DFT results

1. Ag2Cu3Al5 [Cm, no. 8], Pt_Ag (12-fold site), 25% Pt substitution: r²SCAN length of lattice vector a 12.36 Å, unit-cell edge length b 4.151 Å, c-axis length 7.142 Å, average distance from the impurity site to the 12 nearest atoms 2.733 Å, per-atom volume change ΔV/V0 -1.210 %
2. VRu, thin (110)-oriented layer, thickness ≈ 13 Å: PBEsol length of lattice vector a 2.971 Å, unit-cell edge length b 4.201 Å, nearest-neighbor distance averaged over all atoms 2.517 Å, geometric thickness (center to center of the outermost atoms) 10.64 Å
3. Zr2Ti4CrN7 [I4/mmm, no. 139]: r²SCAN (remark: not the ground state) length of lattice vector a 3.090 Å, c-axis length 30.26 Å
4. CaMgAg5 [I-4m2, no. 119]: r²SCAN length of lattice vector a 7.163 Å, c-axis length 5.398 Å, density 7.238 g/cm3, nearest-neighbor distance averaged over all atoms 2.810 Å, shortest interatomic distance 2.699 Å